Calculated properties

crystal & space group & method & result \\
\hline
rhombohedral Co2ZnC & #166 & r2SCAN & unscreened plasma energy of the conduction electrons 2.82 eV; minimum unscreened plasma energy over polarizations 2.11 eV; first (lowest) plasmon energy 12.28 eV; solar absorptance of an opaque sample 49 %; visible light transmittance of a 10 nm film 26 %; spectral extent of optical hyperbolicity 0.00 eV \\
hexagonal TiCuAl & #189 & r2SCAN & average partial charge on titanium by Bader partitioning 1.18 e; average partial charge on copper by Bader partitioning -2.05 e; average partial charge on aluminum by Bader partitioning 0.87 e \\
rhombohedral LaAmO4 & #166 & r2SCAN & net magnetization 0.7 μB/atom \\
PdHCl5 & Cm & HSE06 & calculated Eg (direct) 1.15 eV; calculated band gap including spin-orbit coupling 0.71 eV; calculated minimum direct band gap with spin-orbit coupling 1.15 eV \\
tetragonal NiPd4Cu & #123 & r2SCAN & DOS at the Fermi level 0.67 per eV per atom \\
Y6Ir2Sn & Immm & r2SCAN & electron occupation of the 5p subshell per tin atom 3.2; Sn 5p-band center vs. EF (occupied states) -2.39 eV \\
orthorhombic LaYNi2 & #26 & r2SCAN & formation energy per atom -0.3 eV atom⁻¹ \\
HgBr2 & P-3m1 & r2SCAN+rVV10 & nearest-neighbour Hg–Br distance 2.82 angstrom \\
HfZrAu & P4/mmm & r2SCAN & size of the Zr NMR quadrupolar coupling CQ 0.394 MHz; highest NQR transition frequency for Zr 0.118 MHz \\
C22H13F & P21 & r2SCAN+rVV10 shifted to the HSE06 gap & zero-frequency electronic refractive index 2.03; optical permittivity ε_opt 4.11; optical constant n at 589 nm 2.18; zero-frequency electronic birefringence Δn(0) 0.402; birefringence value (Δn) at λ = 589 nm 0.488; Abbe number 7.9 \\
CaHI & P4/nmm & r2SCAN+rVV10 & electric field gradient Vzz at Ca 1.40 ×10²¹ V/m²; EFG asymmetry (Ca) 0.00; size of the Ca NMR quadrupolar coupling CQ 1.38 MHz; highest NQR transition frequency for Ca 0.296 MHz; electric field gradient Vzz at H -0.062 ×10²¹ V/m²; EFG asymmetry (H) 0.00 \\
orthorhombic Cs2NaPbBr5 & #36 & r2SCAN+rVV10 & nearest-neighbour Na–Br distance 2.75 angstrom; nearest-neighbour Pb–Br distance 2.98 angstrom; nearest-neighbour Cs–Br distance 3.47 angstrom \\
C8H8Cl4N4Zn & Cmcm & r2SCAN+rVV10 & stiffness coefficient c11 46.4 GPa; stiffness coefficient c12 12.8 GPa; stiffness coefficient c13 14.2 GPa; stiffness coefficient c22 23.6 GPa; stiffness coefficient c23 17.4 GPa; stiffness coefficient c33 22.4 GPa \\
In2Se3 & R-3 & r2SCAN+rVV10 & stiffness coefficient c11 91.5 GPa; stiffness coefficient c12 38.9 GPa; stiffness coefficient c13 26.9 GPa; stiffness coefficient c33 75.7 GPa; stiffness coefficient c44 14.2 GPa; stiffness coefficient c14 -1.5 GPa \\
hexagonal FeB2 & #194 & r2SCAN & DOS at the Fermi level 0.28 per eV per atom \\
orthorhombic EuPtCd & #62 & r2SCAN & saturation magnetization 1.18 T; spin polarisation P(EF) 44 % \\
orthorhombic Ac3AlS6 & #36 & r2SCAN+rVV10 & electric field gradient Vzz at Al -0.56 ×10²¹ V/m²; EFG asymmetry (Al) 0.86; size of the Al NMR quadrupolar coupling CQ 1.99 MHz; highest NQR transition frequency for Al 0.538 MHz \\
hexagonal KCo(HCO2)3 & #182 & r2SCAN+U & formation energy per atom -1.2 eV atom⁻¹ \\
CaCoIr2Ga4 & R-3m & r2SCAN & DOS at the Fermi level 0.36 per eV per atom \\
tetragonal Hf2AlGe4 & #115 & r2SCAN & stiffness coefficient c11 177 GPa; stiffness coefficient c12 100 GPa; stiffness coefficient c13 74.4 GPa; stiffness coefficient c33 145 GPa; stiffness coefficient c44 73.2 GPa; stiffness coefficient c66 95.6 GPa \\
monoclinic PtSnS4 & #12 & r2SCAN+rVV10 & stiffness coefficient c46 -7.3 GPa \\
Rb2SnGe3O9 & P63/m & r2SCAN & electron occupation of the 4p subshell per rubidium atom 6.0; DOS-weighted average of E − E_VBM over occupied Rb 4p states -8.42 eV; electron occupation of the 5s subshell per tin atom 0.6; DOS-weighted average of E − E_VBM over occupied Sn 5s states -6.47 eV; electron occupation of the 5p subshell per tin atom 0.9; DOS-weighted average of E − E_VBM over occupied Sn 5p states -3.79 eV \\
rhombohedral Ba2CaNi3F12 & #166 & r2SCAN+U shifted to the HSE06 gap & real part of the refractive index at 589 nm with the electric field perpendicular to c 1.55; refractive index at 589 nm for light polarized along c 1.56 \\
monoclinic TlFe2PdCl8 & #12 & r2SCAN+U+rVV10 & average Bader volume of Tl 32.0 Å³; average Bader volume of Fe 11.1 Å³; average Bader volume of Pd 20.8 Å³; average Bader volume of Cl 29.5 Å³ \\
Fe2(PO4)3 & R-3c & r2SCAN+U & plasma energy 0.25 eV; root mean square (RMS) electron velocity on the Fermi surface 0.67 ×10⁵ m/s; ρλ 569 ×10⁻¹⁶ Ω m²; lowest Drude plasma frequency 0.24 eV; largest principal plasma frequency 0.26 eV; product of resistivity and electron mean free path along the most favourable axis 558 ×10⁻¹⁶ Ω m² \\
orthorhombic MgCuIn2 & #63 & r2SCAN & nearest-neighbour Cu–In distance 2.69 angstrom; nearest-neighbour Mg–Cu distance 2.80 angstrom \\
LiSnSbS4 & Imma & r2SCAN & electron m* (∥ c) 0.39 m_0; electron effective mass along [010] 0.55 m_0; electron effective mass me* along the a direction 0.60 m_0 \\
NH4V(NH3)O(PO4) & P21 & r2SCAN+U+rVV10 & TC 0.86 K; magnetic ordering temperature in the mean-field approximation 2.0 K; paramagnetic Curie–Weiss temperature 2.0 K; magnon bandwidth 1.6 meV; spin-wave stiffness 1.7 meV Å²; exchange stiffness 0.00 pJ/m \\
RbNaFe2I8 & P-3 & r2SCAN+U+rVV10 shifted to the HSE06 gap & calculated absorption onset energy minus bandgap 0.07 eV; direct absorption onset at α = 10 μm⁻¹ 2.53 eV; α_direct at λ = 589 nm 0.00 per μm; limiting efficiency of a 0.5-micrometre-thick solar cell based on the direct absorption spectrum 14.1 % \\
monoclinic Ba2ZnGa3 & #8 & r2SCAN & cell volume per atom 26 Å³/atom \\
monoclinic Ag8Au2Ga & #12 & r2SCAN & real part of the dielectric constant at a wavelength of 633 nm -18; imaginary part of the dielectric constant at a wavelength of 633 nm 4.9 \\
orthorhombic RbFe2S3 & #63 & r2SCAN & maximum spin moment within an atomic sphere 3.09 Bohr magnetons; relative energy of the lowest-lying non-altermagnetic spin structure (lowest altermagnet taken as zero) -2.5 meV per magnetic atom \\